Calculated properties

Calculations on cubic Bi4Cu3La3 (space group I-43d, no. 220) with PBEsol, on the structure from HSE06 yield a PBEsol high-frequency dielectric constant of 31.04.